Crystal; Space group; Theory; Net moment [μB/atom]
Ag2ZnSnSe2S2; C2; r2SCAN+rVV10; 0.0
Mn2V3O8; P63; r2SCAN+U; 1.0
alpha-sodium metaaluminate; -; r²SCAN; 0.0
rhombohedral F6 Ni1 Sn1; R-3, #148; r2SCAN+U; 0.0
orthorhombic Ca2 O3 Sr1; Immm, #71; r²SCAN; 0.0
TaVP; Pnma; r²SCAN; 0.0
Sc3ZnC; Imma; r²SCAN; 0.0
hexagonal Ga1 N1 Ti2; P6_3/mmc, #194; PBEsol; 0.0